Computed values

## Al₂Ni₈P in Immm, No. 71, +1.2% uniaxial deformation along [100]
r²SCAN results
theoretical E_gap: 0.0 eV

## CoSn2 in I4/mcm, +0.8% biaxial strain in the (100) plane
vdW-DF2 results
theoretical E_gap: 0.0 eV

## HfAc₂N₂S₂ in I4/mmm, No. 139, +1.5% uniaxial deformation along [001]
DD-r2SCANH results
theoretical E_gap: 2.1 eV

## SnGeSe₃ in P3̄1m, No. 162
r2SCAN+rVV10 results
theoretical E_gap: 0.0 eV